## α-cristobalite SiO₂(101) slab terminated by 2.4 Me3SiO and 2.4 OH groups per nm² of surface, surface C atom (bonded to 3 H, and to C of the adsorbate; 1.2 Å below the adsorbate-free surface's top heavy atom) beside reacted CF3COOH (turned into C3H4F3O2 (with CH3 from the slab, on Si)), 0.61 nm⁻² coverage
PBEsol ΔSCF on r²SCAN+rVV10 geometries results
remark: its lab check passed, but had no case like this; one of several forms of this termination; other products may be lower
C 1s XPS peak position on a binding-energy scale zeroed at the adsorbate-free surface's vacuum level and calibrated with one measured line: 289.57 eV